Calculated properties

Calculations on β-Ni2As2O7 [C2/m] with r2SCAN+U yield an energy separation to the next valence band of the same spin of 0.00 eV.
Calculations on wolframite nickel tungstate with r2SCAN+U yield an energy separation to the next valence band of the same spin of 0.00 eV.
Calculations on rutile-type cobalt(II) fluoride with r2SCAN+U yield an energy separation to the next valence band of the same spin of 0.03 eV.
Calculations on thiospinel Lu2FeS4 with r2SCAN yield an energy separation to the next valence band of the same spin of 0.10 eV.
Calculations on Cs1 Gd1 S2 [P6_3/mmc] with r2SCAN+rVV10 yield an energy separation to the next valence band of the same spin of 0.00 eV.
Calculations on Cd1 Mo1 Np1 O6 [P4_2nm] with r2SCAN yield an energy separation to the next valence band of the same spin of 0.00 eV.
Calculations on AgAuF5 [C2/c] with r2SCAN+rVV10 yield an energy separation to the next valence band of the same spin of 0.00 eV.
Calculations on Br2 I1 Pa1 [Imm2] with r2SCAN+rVV10 yield an energy separation to the next valence band of the same spin of 0.29 eV.